- rhombohedral LaAlO3 in R-3c, Fe on Al's site, net spin 4 μB at charge +1 and 5 μB at charge 0: HSE06 (remark: such energies were too low in their lab check) vertical PL energy, conduction band electron captured by the defect at q = +1 3.18 eV, Franck-Condon photoionization energy for hole release from charge +1 2.29 eV
- Ru(0001) surface with a monolayer of hydrogen adsorbed at fcc hollow sites, C atom (bonded to 2 F, and to 2 Ru of the surface) of intact adsorbed CF2, adsorption density 0.99 nm⁻²: RPBE ΔSCF on r²SCAN+rVV10 geometries (remark: its lab check passed, but had no case like this; at best metastable, as a reacted form is lower; a bond of the surface opens) C 1s binding energy (referenced to the Fermi level, calibrated to one measured line) 287.05 eV
- antiparallel-stacked InTe bilayer (GaSe structure) in AbbA/CbbC stacking, stacking listed bottom to top, anions in uppercase: HSE06-D3(BJ) on r²SCAN+rVV10 geometries (remark: not checked against measurements; sensitive to the layer spacing, which this method didn't relax) energy vs. the AbbA BaaB stacking -16.34 meV per unit cell
- β-gallium oxide in No. 12, S substituting for O (S_O), charge +1, spin 1/2, on the O site with 3 Ga at a mean 1.91 Å, about C1 symmetry, nucleus: O with 3 Ga at 1.87 to 2.06 Å, 2.54 Å from the atom with the most spin: HSE06 (remark: this charge is never the stable one) principal component of A(¹⁷O) with the smallest absolute value -32.2 MHz, ¹⁷O HFC principal value Aii (second largest in magnitude) -33.2 MHz, largest-magnitude principal value of the ¹⁷O hyperfine tensor -161 MHz, core spin-polarisation contribution to A_iso(¹⁷O) 36.4 MHz
- hydrogen-passivated Ge(100)-2×1 surface with one hydrogen atom on each dimer atom, etch step (*Ge)2GeI2 → the surface without it + GeI2(g) (GeI2 leaving; once the site has reacted with 1 HI), supercell cross-section 1.28 nm²: r²SCAN+rVV10 (remark: this method missed its lab check on desorption) energy change on reaction to the separated products 2.38 eV, E_des of the gaseous product 0.78 eV
- Ge-doped SrZrO3 perovskite (1 Ge replacing Zr per 8 f.u.), relaxed to zero stress, P-1 symmetry: r²SCAN+rVV10 (remark: not checked against measurements) largest O displacement magnitude u_max from ideal positions 0.52 angstrom
- monoclinic hafnium oxide, La substituting for Hf (La_Hf), charge +2, spin 3/2, about C1 symmetry, nucleus: O with 3 Hf at 2.09 to 2.24 Å and 1 O at 2.31 Å, 8.01 Å from the atom with the most spin: r²SCAN on HSE06 geometries (remark: a lower, rearranged state exists; in a test radical the isotropic part was over 25% off the all-electron value) isotropic ¹⁷O hyperfine constant A_iso -22.7 MHz, anisotropic ¹⁷O hyperfine coupling constant b (A∥ = a + 2b) -20.9 MHz
- SiCl4* scission to SiCl3* + Cl* on Si-terminated PtSi (011) (axis convention b < a < c) precovered by 17.7 Pt nm⁻², cell cross-section 1.58 nm^2: r²SCAN+rVV10//rev-vdW-DF2 (remark: the same calculation in rev-vdW-DF2 missed its lab check on clean surfaces' barriers; the saddle is mainly another motion than the bond's breaking; it binds differently on the clean surface) ETS(covered) − ETS(clean), both relative to the gas phase -0.70 eV
- Si(100)-(2×1), with one H on each dimer atom, band of the symmetric C-H stretch of CH3 bonded to O (one mode per cell) at the reacting site after the step Si-H* + Hf(MeCp)2Me(OMe) → Si-Hf(MeCp)2(OMe)* + CH4, 1.2 nm² cell: PBEsol (remark: the product may have lower forms) vibrational frequency in the harmonic approximation 2875 cm^-1
- gaseous IMe, name: 1,3-dimethylimidazol-2-ylidene: binary-encounter-Bethe (BEB) theory on G0W0 levels//ωB97X-D3(BJ) (remark: not checked against measurements) total ionisation cross section σ_ion for 70 eV electrons 17.0 Å², total ionisation cross section σ_ion for 100 eV electrons 16.5 Å², total ionisation cross section σ_ion for 200 eV electrons 13.2 Å², total ionisation cross section σ_ion for 500 eV electrons 7.73 Å², total ionisation cross section σ_ion for 1000 eV electrons 4.69 Å²
- extra O atom at an interstitial site near the amorphous HfO2/amorphous In2O3 interface, 6.8 Å from interface 1 in a-In2O3, coordinated by 1 In and 2 O in the +2 charge state and by 4 In in the -2 charge state: HSE06 (remark: one site in one model; the defect moves or rebonds away from this site; this method missed its lab check) a_iso (17O, atom with the most spin, q = +1) -71.4 MHz
- gaseous BCl2Br, name: bromodichloroborane: binary-encounter-Bethe (BEB) theory on G0W0 levels//ωB97X-D3(BJ) (remark: this method missed its lab check) maximum of the total ionization cross section σ_ion(E) for electron collisions 12.3 Å²